{"formula": "monoclinic HfO2(010) between Mo(110) electrodes with 5.6 more O per nm²", "case": "Hf atom (bonded to 1 N at 2.03 Å and 5 O at 2.11 to 2.21 Å; bonded to the added N; 3.2 Å into the monoclinic HfO2(010) from the electrode's outer plane) at N on O's site (4.5 Å into the monoclinic HfO2(010) from the electrode's outer plane) in a stack", "xc": "LAK ΔSCF on r²SCAN geometries", "remark": "atoms' shifts narrowly missed their lab check; one small model of the interface; the oxide's binding energies are probably too high", "offset of the solid's Fermi-referenced Hf 4f binding energy from the vacuum-referenced Hf 4f ionization energy of gaseous HfF4 [eV]": -9.02}